Computed values

We ran r2SCAN on the (411) surface of Ru4Ge3 [I-43d, no. 220] (remark: perhaps lowered by a distortion) and found that its specific surface energy is 1.0 J/m2.

When the (210) surface of Mg2ZrO4 [P4122, no. 91] is calculated with r2SCAN, the specific surface energy is 1.5 J/m2.

When the (0001) surface of GeSi3 [P-3m1] is calculated with r2SCAN+rVV10, the specific surface energy is 1.4 J/m2.

We ran r2SCAN on the (21-30) surface of Zr6ZnSb2 [P-62m, no. 189] and found that its specific surface energy is 1.8 J/m2.